DFT results

gas-phase DI channel e⁻ + AlCl2(PH3) → 2e⁻ + AlCl(PH3)⁺ + Cl by B2GP-PLYP-D3(BJ)//ωB97X-D3(BJ) (remark: not checked against measurements) => thermochemical onset at 0 K 10.89 eV
electron-induced heterolytic dissociation IrH(CO)4 → IrH(CO)3⁻ + CO⁺ in the gas phase by B2GP-PLYP-D3(BJ)//ωB97X-D3(BJ) (remark: not checked against measurements) => thermochemical onset at 0 K 13.91 eV